Simulation summary

- clean Mo(110) surface, surface Mo atom (bonded to 10 Mo, and to 3 C and Pt of the adsorbate; 0.2 Å above the adsorbate-free surface's top heavy atom) beside the adsorbed product of the step Pt(MeCp)Me3 → Pt(MeCp)Me2* + Me*, adsorbed at a surface density of 0.89 × 10¹⁴ per cm²: r²SCAN on r²SCAN+rVV10 geometries (remark: the product may have lower forms) net Bader charge of the molybdenum atom in the ground state 0.48 e, net Bader charge of the core-ionized molybdenum atom, core-hole charge included 0.01 e